Calculated properties

With r2SCAN, we obtain for intermetallic MnIrPtAu in Pmmm (remark: not the ground state) a lowest zone-centre optic mode frequency (negative when imaginary) of 87.36 cm^-1. With HSE06, we obtain for H₄NF in P-43m a lowest zone-centre optic mode frequency (negative when imaginary) of 212.6 cm^-1. Calculations on LiRuF6 in P312 with PBEsol yield a lowest zone-centre optic mode frequency (negative when imaginary) of 115.1 cm^-1. Calculations on ordered Mg₀.₅Zn₀.₅Se₀.₅Te₀.₅ in R3m ((0001)-plane biaxial strain: -0.8%) with PBEsol yield a lowest zone-centre optic mode frequency (negative when imaginary) of 45.90 cm^-1. Calculations on Ga2AlPBi2 in Imm2 with r2SCAN (remark: metallic, and in good metals electrons carry most of the heat; the lattice part leaves out scattering by electrons, so may be too high) yield a lowest zone-centre optic mode frequency (negative when imaginary) of 36.76 cm^-1, a lattice thermal conductivity (κxx + κyy + κzz)/3 at 300 K of 9.941 W m⁻¹ K⁻¹ and an isotropic average of the lattice thermal conductivity tensor at 300 K in the absence of isotopic disorder of 9.985 W m⁻¹ K⁻¹. With PBEsol, we obtain for gold nickel antimonide (AuNiSb₂) in P-3m1 a lowest zone-centre optic mode frequency (negative when imaginary) of 77.19 cm^-1, a phonon-induced electrical resistivity parallel to the basal plane at 300 K of 10.19 μΩ·cm, a phonon-limited resistivity along the c axis at 300 K of 16.29 μΩ·cm, a λep of 0.361 and a 300 K electron mean free path of 10.35 nm. With PBEsol, we obtain for LiCsGeF₆ in P312 a lowest zone-centre optic mode frequency (negative when imaginary) of 49.75 cm^-1, an average ε∞ of 2.009, a static refractive index n(0) averaged over directions of 1.417 and an optical birefringence (extraordinary minus ordinary) of 0.012. With r2SCAN, we obtain for NiAsS in Pmn2₁ a lowest zone-centre optic mode frequency (negative when imaginary) of 127.9 cm^-1. With SevenNet-l3i5 (machine-learned potential), we obtain for cobalt bismuth sulfide (CoBiS) in Pmn2₁ ((010)-plane biaxial strain: +0.75%) a lowest zone-centre optic mode frequency (negative when imaginary) of 60.13 cm^-1. With r2SCAN, we obtain for ordered Sr₀.₅Ca₀.₅Te in P4/mmm a lowest zone-centre optic mode frequency (negative when imaginary) of 51.75 cm^-1, a lattice thermal conductivity (κxx + κyy + κzz)/3 at 300 K of 6.843 W m⁻¹ K⁻¹, a lattice thermal conductivity κ⊥ (normal to c) at 300 K of 6.951 W m⁻¹ K⁻¹, a κph ∥ c at 300 K of 6.626 W m⁻¹ K⁻¹ and an isotropic average of the lattice thermal conductivity tensor at 300 K in the absence of isotopic disorder of 6.994 W m⁻¹ K⁻¹. Calculations on W₃Ru₂C₂N₃ in P-6m2 with MACE-MPA-0 (machine-learned potential) yield a lowest zone-centre optic mode frequency (negative when imaginary) of -76.56 cm^-1. Calculations on Ca2CdIBr5 in Cm with r2SCAN+D3(BJ) yield a lowest zone-centre optic mode frequency (negative when imaginary) of 32.06 cm^-1. With r2SCAN, we obtain for RbAuF6 in R-3m (on the lattice of CsAuF6) a lowest zone-centre optic mode frequency (negative when imaginary) of -26.64 cm^-1, an average ε∞ of 2.185, a static refractive index n(0) averaged over directions of 1.478 and an optical birefringence (extraordinary minus ordinary) of 0.031. With HSE06, we obtain for WC-type ZrS in P-6m2 ((10-10)-plane biaxial strain: -2%) a lowest zone-centre optic mode frequency (negative when imaginary) of 341.5 cm^-1. Calculations on B19 RhMo (+1.5% [100]/[001] shear strain) with PET-MAD-S 1.6 (machine-learned potential) yield a lowest zone-centre optic mode frequency (negative when imaginary) of 121.0 cm^-1. With vdW-DF3-opt2, we obtain for ordered GaP₀.₂₅As₀.₂₅Sb₀.₅ in Pmm2 a lowest zone-centre optic mode frequency (negative when imaginary) of 55.19 cm^-1.